First-principles data

Calculations on LiDyW2O8 (P2/c) with r2SCAN yield a shear modulus of 35.6 GPa, a Young's modulus of 94.5 GPa, a Poisson ratio of 0.33, a density of 7.62 g/cm³, a hydrostatic bulk modulus of 78.7 GPa and a universal anisotropy index of 3.4.

With r2SCAN, we obtain for RuSbO4 (#14) a shear modulus of 103 GPa, a Young's modulus of 268 GPa, a Poisson ratio of 0.30, a density of 7.04 g/cm³, a hydrostatic bulk modulus of 225 GPa and a universal anisotropy index of 2.2.

Calculations on Ca2CuIrO6 (C2/m) with r2SCAN yield a shear modulus of 34.4 GPa, a Young's modulus of 93.4 GPa, a Poisson ratio of 0.36, a density of 6.05 g/cm³, a hydrostatic bulk modulus of 83.7 GPa and a universal anisotropy index of 6.2.

With r2SCAN, we obtain for Sn3Pt2PdYLa2 (#38) a shear modulus of 45.2 GPa, a Young's modulus of 118 GPa, a Poisson ratio of 0.30, a density of 9.68 g/cm³, a hydrostatic bulk modulus of 99.6 GPa and a universal anisotropy index of 0.15.

With r2SCAN, we obtain for Ga12FeHo4 (#229) a shear modulus of 56.1 GPa, a Young's modulus of 138 GPa, a Poisson ratio of 0.23, a density of 8.39 g/cm³, a hydrostatic bulk modulus of 85.4 GPa and a universal anisotropy index of 0.00.

Calculations on Y3La3Ca (#2) with r2SCAN yield a shear modulus of 17.3 GPa, a Young's modulus of 43.0 GPa, a Poisson ratio of 0.24, a density of 4.66 g/cm³, a hydrostatic bulk modulus of 28.0 GPa and a universal anisotropy index of 0.17.

Calculations on Al6VZr (#123) with r2SCAN yield a shear modulus of 102 GPa, a Young's modulus of 238 GPa, a Poisson ratio of 0.16, a density of 3.96 g/cm³, a hydrostatic bulk modulus of 119 GPa and a universal anisotropy index of 0.30.

Calculations on MgCaP2O7 (#2) with r2SCAN yield a shear modulus of 47.0 GPa, a Young's modulus of 118 GPa, a Poisson ratio of 0.25, a density of 3.14 g/cm³, a hydrostatic bulk modulus of 71.3 GPa and a universal anisotropy index of 1.4.

Calculations on SrRbPO4 (#62) with r2SCAN yield a shear modulus of 28.3 GPa, a Young's modulus of 74.0 GPa, a Poisson ratio of 0.31, a density of 4.33 g/cm³, a hydrostatic bulk modulus of 64.3 GPa and a universal anisotropy index of 0.80.

Calculations on Zn3NiTi12 (#123) with r2SCAN yield a shear modulus of 40.6 GPa, a Young's modulus of 109 GPa, a Poisson ratio of 0.34, a density of 5.44 g/cm³, a hydrostatic bulk modulus of 110 GPa and a universal anisotropy index of 0.31.

Calculations on CoCaN (#131) with r2SCAN yield a shear modulus of 59.4 GPa, a Young's modulus of 151 GPa, a Poisson ratio of 0.27, a density of 4.20 g/cm³, a hydrostatic bulk modulus of 104 GPa and a universal anisotropy index of 1.4.

Calculations on Al6IrFe5 (#65) with r2SCAN yield a shear modulus of 91.7 GPa, a Young's modulus of 229 GPa, a Poisson ratio of 0.25, a density of 6.88 g/cm³, a hydrostatic bulk modulus of 151 GPa and a universal anisotropy index of 0.45.